Calculated properties

Task: estimate the r2SCAN+rVV10 result for a neutral In atom on Si's site in clean Si(001)-(2×1) with its surface layer replaced by Ge (2.36 nm² surface cell).
Answer: mean length of the In atom's bonds to the host (in the second atomic layer) 2.66 Å, mean length of the In atom's bonds to the host (in the third atomic layer (between the dimer rows)) 2.57 Å, mean length of the In atom's bonds to the host (in the third atomic layer (under a dimer row)) 2.77 Å, mean length of the In atom's bonds to the host (in the fourth atomic layer (between the dimer rows)) 2.56 Å, mean length of the In atom's bonds to the host (in the sixth atomic layer) 2.53 Å and mean length of the In atom's bonds to the host (in the ninth atomic layer) 2.53 Å

Task: estimate the BEEF-vdW on rescaled rev-vdW-DF2 geometries result for O substituting for one Si atom at a depth of 0.3 Å in Ni/Si-terminated NiSi(111) (off-site relaxation of O, indices for a cell with b < a < c) (remark: the same calculation in rev-vdW-DF2 missed its lab check on pure metals).
Answer: substitution energy (O taken from gaseous H2O minus H2, Si returned to solid Si) 0.14 eV

Q: What does rev-vdW-DF2//PBE0-D3(BJ) give for the gas-phase reaction Al(C2H5)2(hfac) → Al(CF2C(O)CHC(CF3)O)(C2H5) + CH3CH2F (hfac: hexafluoroacetylacetonate) (remark: not checked against measurements)?
A: The reaction enthalpy at 298 K is 97.3 kJ/mol.

Task: estimate the r2SCAN+rVV10 result for Ir/Ta(110) (single adatom, 1.5% biaxial compression) (remark: this method missed its lab check on metal adatoms).
Answer: adsorption energy from the free atom (negative if bound) -8.454 eV